Computed values

Formula	Case	Functional	Remark	E_mix (reference: GaSe and GaTe sheets of the same type) [meV/atom]
Ga3TeSe2	freestanding sheet	PET-OMAD-S+D3(BJ) (machine-learned potential)	doubtful: the cell and its end members may not have kept one structure	5.020
ordered GaTe0.5Se0.5	freestanding sheet	revPBE+D3(BJ)	doubtful: it includes the strain energy of another functional's geometry	8.026